{"formula": "WPd", "sg": "No. 129", "xc": "HSE", "calculated band gap [eV]": 0.00}
{"formula": "NbPdSi", "sg": "No. 62", "case": "+1.2% biaxial strain in the (010) plane", "xc": "PET-OMAD-S (machine-learned potential)", "volume [Å³/atom]": 14.9}
{"formula": "alpha-CaF₂", "case": "-3% biaxial strain in the (110) plane", "xc": "HSE", "calculated smallest direct gap [eV]": 9.691, "hole mass (harmonic mean over directions) [m_e]": 1.829, "mean in-plane stress, positive in tension [GPa]": -4.948, "measured": "unstrained CaF2 (fluorite, Fm-3m): smallest direct gap = 11.7 eV (single crystal, Γ15-Γ1 interband transition, above exciton peak, reflection spectra)"}
{"formula": "PtNi₂Cu₃", "sg": "No. 38", "case": "+3.38% shear strain between [001] and [100]", "xc": "r²SCAN", "mean distance to the nearest neighbour [Å]": 2.478, "shortest distance from Pt to its first shell of neighbours [Å]": 2.573, "longest distance from Pt to its first shell of neighbours [Å]": 2.635}
{"formula": "Mo₂SnSe₆", "sg": "No. 8", "xc": "r2SCAN+D3(BJ)", "formation energy [eV/atom]": -0.44}
{"formula": "Ca₃NiMnO₆", "sg": "No. 167", "xc": "GGA-PBEsol", "remark": "not the ground state", "calculated band gap [eV]": 0.85}
{"formula": "Cd₂SnSe₃S", "sg": "No. 8", "case": "+2.4% uniaxial strain along [001]", "xc": "GGA-PBEsol", "volume [Å³/atom]": 28.2}
{"formula": "TiCoCu", "sg": "No. 107", "case": "+0.8% biaxial strain in the (001) plane", "xc": "r²SCAN", "magnetic moment [μB/atom]": 0.23}
{"formula": "AgAlSiTe₄", "sg": "No. 82", "case": "+0.8% uniaxial strain along [001]", "xc": "LAK", "energy relative to the unstrained cell [meV/atom]": 0.166, "uniaxial stress, positive in tension [GPa]": 0.216}
{"formula": "Y₃Sc₂SiTe₅", "sg": "No. 12", "case": "-1.6% biaxial strain in the (010) plane", "xc": "HSE", "volume [Å³/atom]": 28.6}
{"formula": "Np₃Te₄", "sg": "No. 220", "xc": "GGA-PBEsol", "magnetic moment [μB/atom]": 1.86}
{"formula": "Y6Ir4AgAu", "sg": "I4/mmm", "case": "on the lattice of Y6Cu4AgAu", "xc": "GAM", "density of states within about 0.4 eV of the Fermi level [states/eV per atom]": 0.674}